1. Ag4CdFe2TiO8 (No. 12): r2SCAN E_compound − E_competing phases 39 meV atom⁻¹
2. Zn3NiS5 (No. 31): r2SCAN+rVV10 E_compound − E_competing phases 49 meV atom⁻¹, crystal binding energy relative to isolated atoms 3.57 eV per atom
3. PrYCr4Si4 (P4/mmm): r2SCAN E_compound − E_competing phases 5 meV atom⁻¹, N(EF) 0.43 per eV per atom